Within optB88-vdW, beta-polonium (remark: doubtful) is found to have a calculated bandgap of 0.00 eV. In the lab, it shows a band gap of 0 eV (β, simple rhombohedral, metallic, no gap).